DFT results

Y12Co5Al (space group Immm, #71), (010) slab | r2SCAN (remark: on (010), next to Y) | barrier to splitting adsorbed CH4 in r2SCAN: 0.72 eV | barrier to splitting gaseous CH4 in r2SCAN: 0.59 eV | transition-state energy for splitting CH4 in r2SCAN: 0.59 eV